Simulation summary

ordered Ga$_{0.2}$Al$_{0.8}$As (Imm2), +1% uniaxial strain along [001] by GFN1-xTB (tight binding) => strain-induced change in total energy 0.346 meV/atom, uniaxial stress σ (positive in tension) 0.508 GPa
beta-Pt$_{2}$Si, -3% uniaxial strain along [1-100] by PBEsol => ⟨ε$_{⊥}$⟩ 1.568 %
Sc$_{2}$TaVO$_{8}$ (I$\bar{4}$) by PBEsol => electron effective mass m* 3.26 mₑ
VSi$_{3}$ (Pm$\bar{3}$n) by SevenNet-l3i5 (machine-learned potential) => V/N 13.8 A^3/atom
VSnS4 (Cmmm), at 6 GPa by PBEsol => a 7.836 angstrom, lattice constant b 7.889 angstrom, unit cell dimension c 3.688 angstrom, density ρ 4.340 g/cm3, mean NN distance 2.329 angstrom, shortest bond length from Sn to its first coordination sphere 2.482 angstrom
CdZnSn$_{2}$O$_{6}$ (R3), +0.5% biaxial strain in the (0001) plane by PBEsol => V/N 12.3 A^3/atom
W3S5Se, sheet by PBEsol => electron effective mass m* 0.32 mₑ
rutile SnO2 (P42/mnm) by PBEsol => E − E(P6422) -483.2 meV/atom